Calculated properties

Formula  Symmetry  Case  Theory  Remark  ΔHf [eV atom⁻¹]  expt.
Cu1 Mg1 S2  No. 115  -  r2SCAN  doubtful: it includes the strain energy of another functional's geometry  -0.85  -
monoclinic HfO₂  No. 14  -  PBE  -  -3.46  formation enthalpy -1145 kJ/mol (monoclinic)
Au1 Ce4 Cu2 Pd1  No. 47  -  SevenNet-0 (machine-learned potential)  doubtful: it relaxed to a cell whose proportions differ from the given one's by over 8%  -0.34  -
BeZnSeTe  R3m  -  PBE  -  -0.55  -
ordered Na₀.₅Li₀.₅NbSe₃  No. 155  -  PBE  -  -0.70  -
Sr2ScNbO6  P4/mmm  -  SevenNet-l3i5+D3(BJ) (machine-learned potential)  -  -3.10  -
H12 O4 P6 Pd1  No. 12  -  LDA  doubtful: it includes the strain energy of another functional's geometry  -0.55  -
Hf2 Nb1 Sc1  No. 25  -  PBEsol  doubtful: it includes the strain energy of another functional's geometry  0.11  -
C2 Si1 V1  No. 186  -  PET-MAD-S 1.6 (machine-learned potential)  -  -0.07  -
C2 Co1 V2  No. 58  -  PBE  -  -0.11  -
ordered BaHf₀.₂₅Zr₀.₇₅O₃  No. 229  -  r2SCAN+rVV10  doubtful: it includes the strain energy of another functional's geometry  -3.71  -
Hf1 N6 Ti2 W3  No. 156  -  r2SCAN  -  -0.96  -
In1 N5 Sc3 Y1  No. 8  -  PBE  doubtful: it includes the strain energy of another functional's geometry  -1.37  -
TiP  Fm-3m  started as rocksalt  r2SCAN  doubtful: it includes the strain energy of another functional's geometry  -1.21  TiP (hexagonal, P63/mmc): formation enthalpy -283 kJ/mol, or -1.47 eV/atom (298 K)
Br6 Cs1 Rb1 Sn1  No. 216  -  r2SCAN+D3(BJ)  -  -1.62  -
Ca4 Fe1 Sc1  No. 62  -  PBE  -  0.15  -
C2 Ta1 Ti1  No. 187  -  PET-MAD-S 1.6 (machine-learned potential)  -  -0.19  -
tetragonal NbRu  -  -  r2SCAN  doubtful: it includes the strain energy of another functional's geometry  -0.23  -
Ge1 O4 Ti1  No. 65  -  rSCAN  doubtful: it includes the strain energy of another functional's geometry  -2.56  -
Br1 Mg2 Sb1  No. 160  -  SevenNet-0+D3(BJ) (machine-learned potential)  doubtful: it relaxed to a cell whose proportions differ from the given one's by over 8%  -0.67  -
Al2 Hf1 O6 Pb1  No. 121  -  SevenNet-l3i5 (machine-learned potential)  -  -2.56  -
C2 Nb1 Si1  No. 115  -  PBE  -  0.21  -
Cu2 Mo2 Ni1 Ru3  No. 21  -  PET-OMat-S (machine-learned potential)  -  0.15  -
InGaAlSb3  P3m1  -  PW91  -  -0.16  -